First-principles data

We ran ωB97M-V without VV10//ωB97X-D3(BJ) on gaseous CO2 (name: carbon dioxide) and found that its dipole moment is 0.00 D.